DFT results

1. MoHfN2 in No. 164: PBE (remark: doubtful) density of states within about 0.2 eV of the Fermi energy 0.280 states/eV per atom
2. OsCoLiO4 in No. 91: PBE+U net spin moment 0.00 μ_B/atom
3. GaInPSb in No. 156, under 3 GPa pressure: PBEsol (remark: without LO-TO splitting) highest Γ-point phonon frequency 349 cm^-1
4. MnCdPI in No. 8, biaxially strained by -1% in the (001) plane: PBEsol (remark: doubtful) unit cell dimension c 7.984 Å, longest P bond length in the first coordination shell 2.649 Å
5. SiO2 in Ima2, +1.6% biaxial strain in the (001) plane, other dimensions held: PBEsol average nearest-neighbor distance 1.620 Å, distance from silicon to the closest atom in its first coordination shell 1.617 Å, longest Si bond length in the first coordination shell 1.630 Å
6. Sn3Mg5Na2 in No. 139, biaxially strained by +0.75% in the (001) plane: PBEsol volume 25.6 Å3/atom
7. Al2PtCo in No. 123: PBEsol net spin moment 0.19 μ_B/atom
8. Cr2TlKF6 in No. 225, biaxially strained by +1% in the (001) plane: PBEsol density ρ 5.312 g/cm^3, average nearest-neighbor distance 2.243 Å, distance from potassium to the closest atom in its first coordination shell 2.933 Å, longest K bond length in the first coordination shell 2.963 Å, lattice strain perpendicular to the (001) planes -0.857 %
9. Cs2SnBrI5 in I4mm, -1.2% biaxial strain in the (001) plane: PBE+D3 E(ε) − E(0) 0.789 meV per atom, mean in-plane stress σ_∥ (positive = tensile) -0.254 GPa
10. Cd4S2SeTe in Pm, at 1 GPa: HSE06@PBE calculated E_g 1.09 eV
11. TiSnBa2O6 in No. 99: HSE03 calculated lowest direct band-gap energy E_dir 4.352 eV
12. SnSiO4 in C2221: PBE+D3(BJ) (remark: doubtful) directionally averaged hole effective mass (harmonic mean) 3.810 m0
13. WSnO5 in No. 107: PBE (remark: doubtful: it includes the strain energy of another functional's geometry) ΔH_f -1.65 eV per atom
14. CrTa2C3 in No. 71, biaxially strained by -1% in the (001) plane: MACE-MPA-0 (machine-learned potential) E(ε) − E(0) 3.491 meV per atom, mean in-plane stress σ_∥ (positive = tensile) -5.464 GPa
15. CuPt-ordered GaInAs2: rSCAN calculated E_g 0.25 eV [lab value: Ga0.5In0.5As (alloy, F-43m): band gap = 0.72 eV (polycrystal, 300 K, direct, n = 5e16 to 2.5e18 cm-3, photoconductivity)]
16. K2OsBr6 in Fm-3m: HSEsol maximum spin magnetic moment on a single atom 1.279 Bohr magnetons